According to DFT (r2SCAN), a (4 2 -3)-oriented surface of Cr2 Mo1 V8 [C2/m] has a work function of 3.97 eV.
At the DFT (r2SCAN) level, a (01-12)-oriented surface of alpha-Ta2C shows a work function of 3.71 eV.
According to DFT (r2SCAN), the (116) surface of Mn5Ga2Si [I4/mmm] has a work function of 4.43 eV.
According to DFT (r2SCAN), a (1 0 -1)-oriented surface of Cu1 Sc2 Si2 [C2/m] has a work function of 3.72 eV.
According to DFT (PBEsol), a (11-20)-oriented surface of Li3 Sb4 V2 [P63/mmc] has a work function of 3.32 eV.
According to DFT (r2SCAN), a (0 1 2)-oriented surface of Mn1 Pd2 [Pnma] has a work function of 4.42 eV.
According to r2SCAN+rVV10, a (0 0 1)-oriented surface of As1 In1 Te3 [P21/m] has a work function of 5.27 eV.
According to DFT (r2SCAN), a (1 3 0)-oriented surface of S1 Zn1 Zr3 [Cmcm] has a work function of 3.89 eV.
According to DFT (LDA), the (110) surface of AuGa [Pnma] has a work function of 4.68 eV.
At the DFT (r2SCAN) level, a (1 1 1)-oriented surface of Cu2 Pd1 Ti2 [P4/nmm] shows a work function of 4.16 eV.
At the DFT (r2SCAN) level, a (0 1 3)-oriented surface of Co1 Fe1 Si1 [Pnma] shows a work function of 4.80 eV.
At the DFT (r2SCAN) level, a (20-21)-oriented surface of Co3 Ni2 Y1 [P6/mmm] shows a work function of 3.92 eV.